Simulation summary

r²SCAN ΔSCF on r²SCAN+rVV10 geometries gives a C atom (in C12H29HfN3; bonded to 3 H and C; one of 6 alike) of the adsorbed product of the step O-Hf(NEt2)3* + H → O-Hf(NEt2)2(NEtCHMe)* + H2 (earlier: Hf(NEt2)4 binds at O-H and loses NEt2 as HNEt2) on α-cristobalite SiO₂(101) slab with single (Q3) silanols at a coverage of 4.9 nm⁻² (adsorbate coverage of 0.61 per nm²) (remark: its lab check passed, but had no case like this; the product may have lower forms) a core-level C 1s binding energy (from the vacuum level of the adsorbate-free surface, calibrated to one measured line) of 289.91 eV.